Simulation summary

crystal, symmetry, method, volume [Å³/atom]
IrB3, #194, DFT-r2SCAN, 9